Computed values

* neutral Cr atom interacting with a neutral In atom in vacuum, most stable electronic state found within the spin-unrestricted approach: scalar-relativistic r2SCAN expectation value of S² (0.25 Å apart) 1.44, expectation value of S² (0.3 Å apart) 3.76, expectation value of S² (0.35 Å apart) 0.76, expectation value of S² (0.4 Å apart) 0.76, expectation value of S² (0.45 Å apart) 0.76, expectation value of S² (0.5 Å apart) 3.76
* neutral Ru atom interacting with a neutral Tl atom in vacuum, most stable electronic state found within the spin-unrestricted approach: scalar-relativistic r2SCAN expectation value of S² (1.5 Å apart) 0.76, expectation value of S² (1.6 Å apart) 0.75, expectation value of S² (1.8 Å apart) 3.78, expectation value of S² (2 Å apart) 3.79, expectation value of S² (2.2 Å apart) 3.79, expectation value of S² (2.4 Å apart) 3.81
* an isolated pair of neutral Ar and Kr atoms, lowest electronic state found, spin-unrestricted: scalar-relativistic r2SCAN expectation value of S² (1.8 Å apart) 0.00, expectation value of S² (2 Å apart) 0.00, expectation value of S² (2.2 Å apart) 0.00, expectation value of S² (2.4 Å apart) 0.00, expectation value of S² (2.6 Å apart) 0.00, expectation value of S² (2.8 Å apart) 0.00
* neutral Rb atom interacting with a neutral Ta atom in vacuum, most stable electronic state found within the spin-unrestricted approach: scalar-relativistic r2SCAN expectation value of S² (2.4 Å apart) 6.04, expectation value of S² (2.6 Å apart) 6.04, expectation value of S² (2.8 Å apart) 6.05
* neutral Se atom interacting with a neutral La atom in vacuum, most stable electronic state found within the spin-unrestricted approach: scalar-relativistic r2SCAN expectation value of S² (0.7 Å apart) 3.80, expectation value of S² (0.8 Å apart) 0.86, expectation value of S² (0.9 Å apart) 0.75, expectation value of S² (1 Å apart) 0.75, expectation value of S² (1.1 Å apart) 3.76, expectation value of S² (1.2 Å apart) 3.76
* an isolated pair of neutral He and Ne atoms, lowest electronic state found, spin-unrestricted: scalar-relativistic r2SCAN expectation value of S² (0.05 Å apart) 0.00, expectation value of S² (0.07 Å apart) 0.00, expectation value of S² (0.1 Å apart) 0.00, expectation value of S² (0.125 Å apart) 0.00, expectation value of S² (0.15 Å apart) 0.00, expectation value of S² (0.2 Å apart) 0.00
* an isolated pair of neutral Na and Si atoms, lowest electronic state found, spin-unrestricted: scalar-relativistic r2SCAN expectation value of S² (0.1 Å apart) 0.75, expectation value of S² (0.125 Å apart) 0.75, expectation value of S² (0.15 Å apart) 0.75, expectation value of S² (0.2 Å apart) 0.75, expectation value of S² (0.25 Å apart) 0.75, expectation value of S² (0.3 Å apart) 0.75
* neutral Na atom interacting with a neutral Ta atom in vacuum, most stable electronic state found within the spin-unrestricted approach: scalar-relativistic r2SCAN expectation value of S² (0.25 Å apart) 2.05, expectation value of S² (0.3 Å apart) 2.00, expectation value of S² (0.35 Å apart) 2.00, expectation value of S² (0.4 Å apart) 2.00, expectation value of S² (0.45 Å apart) 2.00, expectation value of S² (0.5 Å apart) 2.01
* an isolated pair of neutral Cl and W atoms, lowest electronic state found, spin-unrestricted: scalar-relativistic r2SCAN expectation value of S² (0.7 Å apart) 3.76, expectation value of S² (0.8 Å apart) 3.76, expectation value of S² (0.9 Å apart) 0.76, expectation value of S² (1 Å apart) 0.75, expectation value of S² (1.1 Å apart) 0.76, expectation value of S² (1.2 Å apart) 0.75
* neutral Na atom interacting with a neutral Cu atom in vacuum, most stable electronic state found within the spin-unrestricted approach: scalar-relativistic r2SCAN expectation value of S² (0.15 Å apart) 2.00, expectation value of S² (0.2 Å apart) 2.00, expectation value of S² (0.25 Å apart) 2.01, expectation value of S² (0.3 Å apart) 0.00, expectation value of S² (0.35 Å apart) 0.00, expectation value of S² (0.4 Å apart) 0.00
* isolated Pt⁰–Pt⁰ atom pair, most stable electronic state found within the spin-unrestricted approach: scalar-relativistic r2SCAN expectation value of S² (1.6 Å apart) 2.09, expectation value of S² (1.8 Å apart) 2.12, expectation value of S² (2 Å apart) 2.05, expectation value of S² (2.2 Å apart) 2.02
* an isolated pair of neutral K and Ti atoms, lowest electronic state found, spin-unrestricted: scalar-relativistic r2SCAN expectation value of S² (1.1 Å apart) 3.76, expectation value of S² (1.2 Å apart) 3.76, expectation value of S² (1.3 Å apart) 3.76, expectation value of S² (1.4 Å apart) 3.76, expectation value of S² (1.5 Å apart) 3.77, expectation value of S² (1.6 Å apart) 3.77